DFT results

We ran r2SCAN+rVV10 on Os(NH3)4(NO)Cl3 (I4mm) and found that its energy spacing of the two uppermost valence bands is 0.40 eV.
We ran r2SCAN on NbCuZnIn (Pmmm) and found that its average imaginary part of the interband relative permittivity (800–2500 nm) is 20.
We ran r2SCAN on Zr2MnIr (P4/mmm) and found that its 4d orbital population per Zr atom (occupied states) is 3.1, its barycentre of the filled part of the Zr 4d band referenced to the Fermi energy is -2.57 eV, its 3d orbital population per Mn atom (occupied states) is 5.7, its barycentre of the filled part of the Mn 3d band referenced to the Fermi energy is -2.31 eV, its 5d orbital population per Ir atom (occupied states) is 7.9 and its barycentre of the filled part of the Ir 5d band referenced to the Fermi energy is -3.45 eV.
When NaC3H2O3N3·H2O (P-1) is calculated with r2SCAN+rVV10, the average volume of sodium atoms by Bader partitioning is 8.3 Å^3, the average volume of carbon atoms by Bader partitioning is 3.9 Å^3, the average volume of oxygen atoms by Bader partitioning is 17.8 Å^3, the average volume of nitrogen atoms by Bader partitioning is 13.3 Å^3 and the average volume of hydrogen atoms by Bader partitioning is 2.1 Å^3.